DFT results

[DFT-PBEsol] FrK2CrO4(1 0 0) surface (space group I-42m, tetragonal), 6.4 Å film: work function = 1.47 eV
[r2SCAN+SOC] BaGa3Al (space group I4mm), (100) surface, 13.6 Å film: work function = 3.51 eV
[DFT (r2SCAN)] MnPt7Ge2(1 0 0) surface (space group I4/mmm, tetragonal), 3.9 Å film: work function = 4.95 eV
[HISS+SOC] Nb2RuAl3, (10-10)-oriented film, about 13 Å thick (on the ordered crystal's own axes), with Ge for the outermost Al: work function = 4.11 eV
[optB88-vdW] WCo (space group R-3m), (11-20) surface, 8.0 Å film: work function = 3.89 eV
[DFT-PBEsol] TaMo2 (space group P4/mmm), (110) surface, 9.0 Å film: work function = 4.60 eV
[r2SCAN+SOC] InAuCuBi (space group P3m1), (11-20) surface, 6.5 Å film: work function = 4.42 eV
[DFT (r2SCAN)] Ag2V2TiS6(1 1 0) surface (space group C2/m, monoclinic), 9.5 Å film: work function = 5.23 eV
[r2SCAN+rVV10] TaIr(1 0 0) surface (space group I41/amd, tetragonal), 9.7 Å film: work function = 4.65 eV
[DFT-PBEsol] Sc2Cu2Sn(1 1 0) surface (space group Cmmm, orthorhombic), 11.8 Å film: work function = 3.42 eV
[r2SCAN+SOC] LaIrAl(0 1 0) surface (space group Pnma, orthorhombic), 8.5 Å film: work function = 2.84 eV
[DFT-PBEsol] ScAsTe, (010)-oriented film, about 8 Å thick (on the ordered crystal's own axes), with Sb for the outermost As: work function = 4.39 eV
[r2SCAN+SOC] Zr2S3(11-20) surface (space group R-3, rhombohedral), 12.3 Å film: work function = 4.46 eV
[hybrid DFT (HSE06)] Pd2NiAu(10-10) surface (space group R-3m, rhombohedral), 4.8 Å film: work function = 4.96 eV
[r2SCAN+SOC] SrPtZn(0 1 0) surface (space group Pnma, orthorhombic), 4.4 Å film: work function = 2.54 eV
[DFT-PBEsol] ZrVAg(1 1 0) surface (space group P4/nmm, tetragonal), 8.6 Å film: work function = 4.09 eV
[DFT-PBEsol] RuCoCu(10-10) surface (space group P-3m1, trigonal), 8.9 Å film: work function = 4.76 eV
[hybrid DFT (HSE06)] Ag2Zn3Ga2 (space group C2/m), (100) surface, 8.6 Å film: work function = 4.22 eV
[vdW-DF] PdNi3B2(1 1 0) surface (space group Fmm2, orthorhombic), 7.5 Å film: work function = 4.79 eV
[DFT (r2SCAN)] RuO2 (space group P42/mnm), (110) surface, 6.3 Å film: work function = 5.70 eV [observed: RuO2 (P42/mnm): work function 5 eV]
[hybrid DFT (HSE06)] ScZr4In(0 1 0) surface (space group Cmmm, orthorhombic), 14.1 Å film: work function = 3.85 eV
[DFT (r2SCAN)] Ca4PdIn(0 1 0) surface (space group C2/c, monoclinic), 13.8 Å film: work function = 2.99 eV
[hybrid DFT (HSE06)] SrNiCuSi(11-20) surface (space group P-6m2, hexagonal), 6.1 Å film: work function = 3.19 eV
[PBEsol+SOC] MnFe3Co2(0 1 0) surface (space group Cmmm, orthorhombic), 6.0 Å film: work function = 4.93 eV
[hybrid DFT (HSE06)] L21 MnRh2Al(1 1 0) surface, 8.4 Å film: work function = 4.56 eV
[v2-sregTM] TiTaMo4 (space group Cmmm), (100) surface, 6.7 Å film: work function = 4.68 eV
[SCAN+rVV10] Ba2MgAu(1 1 0) surface (space group P4/mmm, tetragonal), 11.4 Å film: work function = 2.49 eV
[DFT (r2SCAN)] In2Te(0001) surface (space group P-3m1, trigonal), 16.6 Å film: work function = 3.63 eV
[r2SCAN+SOC] CaMgIn(0 0 1) surface (space group P4/nmm, tetragonal), 16.4 Å film: work function = 2.90 eV
[vdW-DF3-opt1] Ba2Zn(1 1 0) surface (space group I4/mmm, tetragonal), 14.3 Å film: work function = 2.71 eV
[BEEF-vdW] PdAgSn2, (11-20)-oriented film, about 10 Å thick, with Ga for the outermost Sn: work function = 4.39 eV
[rev-vdW-DF2] ScZrGa4 (space group Imm2), (010) surface, 13.1 Å film: work function = 4.54 eV